Q: What does DFT (LDA) give for wurtzite Al0.75Sc0.25N with Y on 16.7% of the cation sites ((0001) film at -1% biaxial strain, one quasi-random Al28Sc12Y8N48 cell) (remark: the same calculation in r2SCAN+rVV10 missed its lab check)?
A: The ordinary component of the high-frequency dielectric tensor, E ⊥ c is 5.68 and the ε∞ (E ∥ c) is 5.89.

Q: What does DFT (PBEsol) give for wurtzite Al0.67Sc0.33N with Y on 16.7% of the cation sites ((0001) film at 0% biaxial strain, one quasi-random Al24Sc16Y8N48 cell) (remark: the same calculation in r2SCAN+rVV10 missed its lab check)?
A: The ordinary component of the high-frequency dielectric tensor, E ⊥ c is 5.92 and the ε∞ (E ∥ c) is 6.20.

Task: estimate the hybrid DFT (HSE06) result for Al₀.₇₅Sc₀.₂₅N (wurtzite), Ga content 50% of cation sites (fully relaxed Ga₂₄Sc₁₂Al₁₂N₄₈ supercell, one special quasi-random structure) (remark: the same calculation in r2SCAN+rVV10 missed its lab check).
Answer: ordinary component of the high-frequency dielectric tensor, E ⊥ c 5.06 and ε∞ (E ∥ c) 5.22

Q: What does DFT (r2SCAN) give for Ga₀.₇₅Sc₀.₂₅N (wurtzite), La content 16.7% of cation sites (fully relaxed Ga₂₈Sc₁₂La₈N₄₈ supercell, one special quasi-random structure) (remark: the same calculation in r2SCAN+rVV10 missed its lab check)?
A: The ordinary component of the high-frequency dielectric tensor, E ⊥ c is 6.35 and the ε∞ (E ∥ c) is 6.43.

Task: estimate the DFT (PBEsol) result for wurtzite AlN co-doped with Ca (16.7% of cation sites) and V (8.33% of cation sites) (fully relaxed Al₃₆Ca₈V₄N₄₈ supercell, one special quasi-random structure) (remark: the same calculation in r2SCAN+rVV10 missed its lab check).
Answer: ordinary component of the high-frequency dielectric tensor, E ⊥ c 5.70 and ε∞ (E ∥ c) 5.88

Task: estimate the DFT (LDA) result for wurtzite AlN with Sc on 25% of the cation sites ((0001) film at +3% biaxial strain, one quasi-random Al36Sc12N48 cell) (remark: the same calculation in r2SCAN+rVV10 missed its lab check).
Answer: ordinary component of the high-frequency dielectric tensor, E ⊥ c 5.22 and ε∞ (E ∥ c) 5.57

Q: What does DFT (LDA) give for wurtzite GaN co-doped with Zn (8.33% of cation sites) and Ge (8.33% of cation sites) (fully relaxed Ga₄₀Zn₄Ge₄N₄₈ supercell, one special quasi-random structure) (remark: the same calculation in r2SCAN+rVV10 missed its lab check)?
A: The ordinary component of the high-frequency dielectric tensor, E ⊥ c is 5.81 and the ε∞ (E ∥ c) is 6.03.

Q: What does r²SCAN+rVV10 give for AlN (wurtzite), In content 4.17% of cation sites (fully relaxed Al₄₆In₂N₄₈ supercell, one special quasi-random structure) (remark: this method missed its lab check)?
A: The ordinary component of the high-frequency dielectric tensor, E ⊥ c is 4.29 and the ε∞ (E ∥ c) is 4.48.

Q: What does r²SCAN+rVV10 give for wurtzite Al₀.₆₇Sc₀.₃₃N co-doped with Ca (4.17% of cation sites) and Ti (4.17% of cation sites) (fully relaxed Al₂₈Sc₁₆Ti₂Ca₂N₄₈ supercell, one special quasi-random structure) (remark: this method missed its lab check)?
A: The ordinary component of the high-frequency dielectric tensor, E ⊥ c is 5.19 and the ε∞ (E ∥ c) is 5.46.

Q: What does DFT (LDA) give for Al₀.₈₃Sc₀.₁₇N (wurtzite), La content 2.08% of cation sites (fully relaxed Al₃₉Sc₈LaN₄₈ supercell, one special quasi-random structure) (remark: the same calculation in r2SCAN+rVV10 missed its lab check)?
A: The ordinary component of the high-frequency dielectric tensor, E ⊥ c is 5.09 and the ε∞ (E ∥ c) is 5.28.

Q: What does DFT (PBEsol) give for AlN:As (wurtzite, 8.33% of anion sites substituted) (Al₄₈N₄₄As₄ supercell, zero stress) (remark: the same calculation in r2SCAN+rVV10 missed its lab check)?
A: The ordinary component of the high-frequency dielectric tensor, E ⊥ c is 5.14 and the ε∞ (E ∥ c) is 5.54.

Q: What does DFT (LDA) give for wurtzite AlN co-doped with Mg (8.33% of cation sites) and Si (8.33% of cation sites) (fully relaxed Al₄₀Mg₄Si₄N₄₈ supercell, one special quasi-random structure) (remark: the same calculation in r2SCAN+rVV10 missed its lab check)?
A: The ordinary component of the high-frequency dielectric tensor, E ⊥ c is 4.48 and the ε∞ (E ∥ c) is 4.72.